{"compound": "Ir(111) (clean)", "system": "band of the rock of CH3 bonded to Ir (2 modes per cell) at the reacting site after the step Pt(MeCp)Me3 → Pt(MeCp)Me2* + Me*, lateral cell size 1.0 nm²", "method": "DFT-PBEsol", "remark": "such values missed their lab check in r2SCAN+rVV10; other bonds also changed, which the equation doesn't show; the product may have lower forms", "intensity-weighted band centre (harmonic) [1/cm]": 727}
{"compound": "α-cristobalite SiO2(101) with a single-silanol density of 4.9 nm⁻²", "system": "band of the Si-O stretch of OH bonded to Si (mixed with the bend of OH bonded to Si; motion of the slab's own bonds; the lower in wavenumber of 2 such; 2 modes per cell) at the reacting site before the step O-SiMe3* + AlMe2(OiPr) → O-AlMe(OiPr)* + SiMe4 (earlier: SiMe3(NMe2) binds at O-H and loses NMe2 as HNMe2), lateral cell size 1.6 nm²", "method": "DFT-PBEsol", "remark": "such values missed their lab check in r2SCAN+rVV10", "intensity-weighted band centre (harmonic) [1/cm]": 891}
{"compound": "H–Si(110) (one Si–H bond per surface Si)", "system": "band of the rock of CH3 bonded to Si (the 3rd highest in wavenumber of 3 such; one mode per cell) at the reacting site after the step Si-H* + SiMe3(NMe2) → Si-SiMe3* + HNMe2, lateral cell size 1.3 nm²", "method": "DFT-PBEsol", "remark": "the product may have lower forms", "harmonic frequency ω [1/cm]": 650}
{"compound": "GaN(10-10) with NH2 and H coadsorbed one per site on all first-layer Ga and N atoms respectively", "system": "band of the antisymmetric Si-C stretch of CH3 bonded to Si (mixed with the rock of CH3 bonded to Si; 2 modes per cell) at the reacting site after the step N-H* + SiMe3(NMe2) → N-SiMe3* + HNMe2, lateral cell size 1.0 nm²", "method": "r²SCAN+rVV10", "remark": "the product may have lower forms", "intensity-weighted band centre (harmonic) [1/cm]": 683, "ω_harm (D in place of H) [1/cm]": 565}